First-principles data

We ran r2SCAN on P replacing O (P_O) in monoclinic HfO2 (net defect charge -1, phosphorus shifted from the triply coordinated oxygen position on relaxation) and found that its distance r(P–Hf) to the nearest Hf (counting atoms neighbouring P or its initial position) is 2.37 angstrom, its P–Hf bond-stretching force constant (closest Hf atom among the neighbours of P and of its original site) is 13.1 eV/Å², its 2nd shortest P–Hf distance, counting neighbors of P and of its unrelaxed position is 2.37 angstrom, its longitudinal force constant between P and the 2nd nearest of the Hf atoms neighboring it or its starting site is 12.0 eV/Å², its 3rd shortest P–Hf distance, counting neighbors of P and of its unrelaxed position is 2.56 angstrom and its P–Hf stretching force constant for the 3rd nearest Hf among the neighbors of P and of its initial site is 5.1 eV/Å².